Calculated properties

When AlHMe2 adsorbed on bare Ru(0001) (molecular adsorption, coverage 0.99 nm⁻²) is calculated with r2SCAN+rVV10 (remark: at best metastable, as a reacted form is lower in r2SCAN+rVV10), the total Bader charge summed over the adsorbate atoms, net of nuclear charge is 0.43 e and the ΔWF on adsorption is -0.84 eV.